DFT results

Calculations on zinc at the tin position (Zn_Sn) in tetragonal Ni9Sn2W in P4/mmm (1/8 substitution) with hybrid DFT (HSE06) yield a density of states within about 0.4 eV of the Fermi energy of 0.506 states/eV per atom.
Calculations on silver at the aluminum position (Ag_Al) in cubic AlFe2Mn in Fm-3m (1/8 substitution) with r²SCAN+rVV10 (remark: not the ground state) yield a density of states within about 0.4 eV of the Fermi energy of 0.939 states/eV per atom, a spin polarization P close to the Fermi level of -47.20 %, a M_tot per cell of 62.96 μB and a maximum local spin moment of 2.881 μB.
With PET-MAD-S 1.6+D3(BJ) (machine-learned potential), we obtain for a neutral tin-site vacancy (V_Sn) (next to 2 Si and 2 Sn) in orthorhombic ordered Sn0.5Ge0.125Si0.375 in Amm2 (32 atoms per supercell, pure elements as reference) an E_f of 2.56 eV.
With HISS, we obtain for a tetragonal FePt4(110) slab in I4/m (4.3 Å slab) a calculated band-gap energy of 0.00 eV.
Calculations on a tetragonal ordered LaAs0.5Sb0.5(110) slab in P4/mmm (9.4 Å slab) with DFT (r2SCAN) yield a mean distance to the closest neighbouring atom of 3.109 angstrom, a separation of the film's two opposite outermost atomic planes of 6.641 angstrom and a minimum distance between any two atoms of 2.999 angstrom.
With DFT (r2SCAN), we obtain for a monoclinic As3CuGe2(010) slab in Cc (17.8 Å slab) a work function φ of 4.74 eV.
With AM05, we obtain for a tetragonal GeHgTe4Tl2(100) slab in I-42m (4.2 Å slab) an EA of 4.22 eV.
With HSE06+D3(BJ), we obtain for a neutral tin antisite on the sulfur site (Sn_S) (site 5 of 9) in trigonal PtS9SeSn4 in P3m1 (45 atoms/cell) a calculated largest energy gap near the Fermi level of 0.475 eV and a calculated occupied-unoccupied gap of 0.475 eV.
With DFT (r2SCAN), we obtain for a neutral silicon antisite on the germanium site (Si_Ge) in tetragonal ordered Ge0.5Si0.5O2 in P-421m (24 atoms per supercell, pure elements as reference) (remark: doubtful) an E_f of -3.03 eV.
With DFT (r2SCAN), we obtain for tetragonal ordered ScPt5Si0.5Ge0.5 in I4/mmm a density of states within about 0.4 eV of the Fermi energy of 0.346 states/eV per atom and a mixing enthalpy with respect to P4/mmm ScPt5Si and P4/mmm ScPt5Ge of 3.903 meV atom⁻¹.
Calculations on trigonal AsB3In3P5 in P3m1 with DFT (r2SCAN) yield an a-axis length of 3.681 angstrom and a c lattice constant of 19.03 angstrom.
Calculations on orthorhombic NaTe in Pbam with DFT-PBEsol yield an a-axis length of 4.803 angstrom, a length of lattice vector b of 10.43 angstrom, a c lattice constant of 4.415 angstrom, a density of 4.521 g/cc, a mean distance to the closest neighbouring atom of 3.073 angstrom and a mean interatomic distance between sodium and its 11 nearest neighbouring atoms of 3.367 angstrom.
Calculations on orthorhombic N2PbS2 in P212121 with r²SCAN+rVV10 yield an a-axis length of 4.133 angstrom, a length of lattice vector b of 7.465 angstrom and a c lattice constant of 12.71 angstrom.
With DFT-PBEsol, we obtain for the (001) surface of ferberite (ferrous tungstate) (4.9 Å slab) a net magnetic moment μ of 0.67 μB/atom.
Calculations on tantalum at the indium position (Ta_In) in 3R-silver indium oxide (1/7 substitution) with DFT-PBEsol yield a substitution energy E_sub of -2.31 eV.
Calculations on tetragonal AgAlHg2Se4 in I-42m with hybrid DFT (HSE06) yield a V/N of 27.1 A^3/atom.